We ran DD-r2SCANH on NbOCl2 (No. 12) and found that its calculated direct gap Eg,dir is 2.324 eV.